crystal  space group  system  method  remark  result
zinc-blende beryllium sulfide  -  -1.5% biaxial strain in the (111) plane  QSGW  -  calculated minimum vertical band gap 7.623 eV
CuAl2AsS2  I-4m2  -  HSE06 hybrid DFT  -  lowest ω_opt(Γ) (< 0 if imaginary) 80.31 1/cm
PtSi  P4/nmm  -  OFR2  -  density of states within about 0.2 eV of the Fermi energy 0.138 states/eV per atom
SrPtGa3 intermetallic  I4mm, tetragonal  at 5 GPa  r²SCAN+rVV10  -  density of states within about 0.2 eV of the Fermi energy 0.359 states/eV per atom
Sc2InAlN4  R3m  -  B1WC  -  calculated VBM–CBM gap 2.05 eV
TiNb2TaC4  Pmmm  -  PBEsol+DMFT  -  highest long-lived on-site d-electron moment in the paramagnetic (PM) phase 0.072 μ_B; largest instantaneous d-shell magnetic moment 1.648 μ_B; quasiparticle mass renormalisation 1.050
chromium gallium sulfide CrGaS3  Cmc2_1, orthorhombic  -  r²SCAN+rVV10  -  heat of formation -1.01 eV atom⁻¹
K3Zn2F7  I4/mmm  +0.8% biaxial strain in the (100) plane  SCAN+rVV10  -  calculated VBM–CBM gap 4.70 eV
AcSr2NaTe3Se  Pm, monoclinic  -  DFT (PBEsol)  -  heat of formation -1.61 eV atom⁻¹
Mn3ZnO4  P-43m  -  r²SCAN+rVV10  not the ground state  density of states within about 0.4 eV of the Fermi energy 0.148 states/eV per atom; DOS spin polarization near EF 98.57 %; highest spin magnetic moment among all atomic sites 4.207 μ_B; mixing enthalpy with respect to F-43m ZnO and F-43m MnO -10.23 meV per atom
AsInO3  Pna2_1, orthorhombic  -  vdW-DF-cx  doubtful: it includes the strain energy of another functional's geometry  heat of formation -1.35 eV atom⁻¹
ZrGaInZnN4  Pm, monoclinic  -  HSE06 hybrid DFT  -  bulk modulus B0 152 GPa